DFT results

tetragonal polymorph of ZrO₂ (P42/nmc) with cerium replacing 12.5% of the host cations, clamped to the polar phase's (111) plane at -2% biaxial strain, in its own lowest orientation, one quasi-random Zr28Ce4O64 cell
functional: r²SCAN
remark: the same calculation in r2SCAN+rVV10 missed its lab check
energy relative to the polar Pca21 film: -4.3 meV per formula unit

monoclinic (P21/c) Hf0.5Zr0.5O2 with Ga on 12.5% of the cation sites and compensating vacancies on 3.12% of the O sites, clamped to the polar phase's (001) plane at 0% biaxial strain, in its own lowest orientation, one quasi-random Hf14Zr14Ga4O62 cell
functional: r2SCAN+rVV10
remark: not checked against measurements
energy relative to the polar Pca21 film: -26.1 meV per formula unit

Ti:HfO₂ in the antipolar Pbca phase, 6.25 cation% Ti, clamped to the polar phase's (001) plane at 0% biaxial strain, in its own lowest orientation, one quasi-random Hf30Ti2O64 cell
functional: GGA-PBEsol
remark: not checked against measurements
energy relative to the polar Pca21 film: -12.9 meV per formula unit

tetragonal (P42/nmc) Hf0.5Zr0.5O2 with Mg on 6.25% of the cation sites and compensating vacancies on 3.12% of the O sites, clamped to the polar phase's (111) plane at -2% biaxial strain, in its own lowest orientation, one quasi-random Hf15Zr15Mg2O62 cell
functional: r²SCAN
remark: the same calculation in r2SCAN+rVV10 missed its lab check; the tetragonal cell is distorted, and is tetragonal only on average
energy relative to the polar Pca21 film: -12.3 meV per formula unit

tetragonal (P42/nmc) ZrO2, clamped to the polar phase's (101) plane at -3% biaxial strain, in its own lowest orientation
functional: DFT-LDA
remark: the same calculation in r2SCAN+rVV10 missed its lab check
energy relative to the polar Pca21 film: -0.2 meV per formula unit

HfO₂ (polar orthorhombic Pca2₁) doped with Sc on 12.5% of the cation sublattice and charge-balanced by vacancies on 3.12% of O sites, clamped to the polar phase's (111) plane at -2% biaxial strain, in its own lowest orientation, one quasi-random Hf28Sc4O62 cell
functional: DFT-LDA
remark: not checked against measurements
energy relative to the polar Pca21 film: -1.0 meV per formula unit

tetragonal P42/nmc Hf₀.₅Zr₀.₅O₂ with Ba substituting 3.12% of the cation sites and charge-compensating vacancies on 1.56% of the O sites, clamped to the polar phase's (111) plane at 0% biaxial strain, in its own lowest orientation, one quasi-random Zr16Hf15BaO63 cell
functional: HSE06 on r2SCAN+rVV10 geometries
remark: the same calculation in r2SCAN+rVV10 missed its lab check; the tetragonal cell is distorted, and is tetragonal only on average
energy relative to the polar Pca21 film: 39.7 meV per formula unit

Ce-alloyed polar Pca2₁ HfO₂ with Ce on 12.5% of cation sites, clamped to the polar phase's (111) plane at 0% biaxial strain, in its own lowest orientation, one quasi-random Hf28Ce4O64 cell
functional: GGA-PBEsol
remark: not checked against measurements
energy relative to the polar Pca21 film: 0.0 meV per formula unit